## amorphous InGaZnO4 of low density (5.53 g/cm³), O atom (bonded to 1 In and 2 Ga; 3.28 Å from the defect) at interstitial H (charge +1; as a hydroxyl; nearest metals Ga at 2.4 Å, Ga at 2.5 Å, In at 2.7 Å, Ga at 2.8 Å and In at 3.5 Å)
LAK on r2SCAN geometries results
remark: such values missed their lab check; a learned potential made the glass; the sign means little, as η is near 1
¹⁷O NMR quadrupolar coupling parameter C_Q: 3.47 MHz